{"compound": "WTe2", "system": "sheet", "method": "SevenNet-l3i5 (machine-learned potential)", "average in-plane Young's modulus of the sheet [N/m]": 42.14}
{"compound": "MoSSe", "system": "freestanding sheet", "method": "DFT-PBEsol", "average in-plane Young's modulus of the sheet [N/m]": 123.3}
{"compound": "GaTlSeTe", "system": "freestanding sheet", "method": "DFT-PBEsol", "remark": "doubtful: the smearing may have much effect on the result", "average in-plane Young's modulus of the sheet [N/m]": 37.86}
{"compound": "InGaTe2", "system": "sheet", "method": "DFT-PBEsol", "average in-plane Young's modulus of the sheet [N/m]": 48.71}
{"compound": "ZrSSe", "system": "sheet", "method": "DFT-PBEsol", "average in-plane Young's modulus of the sheet [N/m]": 70.37}
{"compound": "Bi₂Se₃", "system": "freestanding sheet", "method": "DFT-PBEsol", "average in-plane Young's modulus of the sheet [N/m]": 25.39}
{"compound": "BiInPI", "system": "freestanding sheet", "method": "DFT (r2SCAN)", "average in-plane Young's modulus of the sheet [N/m]": 48.38}
{"compound": "MoS₂", "system": "freestanding sheet", "method": "Stillinger-Weber (force field)", "average in-plane Young's modulus of the sheet [N/m]": 97.73}
{"compound": "CuI", "system": "freestanding sheet", "method": "GFN1-xTB (tight binding)", "average in-plane Young's modulus of the sheet [N/m]": 33.53}
{"compound": "Al₂SeS", "system": "freestanding sheet", "method": "PW91", "average in-plane Young's modulus of the sheet [N/m]": 73.87}
{"compound": "NbOSe", "system": "freestanding sheet", "method": "PET-OMat-S (machine-learned potential)", "average in-plane Young's modulus of the sheet [N/m]": 91.68}
{"compound": "HfNBr", "system": "sheet", "method": "DFT (LDA)", "average in-plane Young's modulus of the sheet [N/m]": 152.4}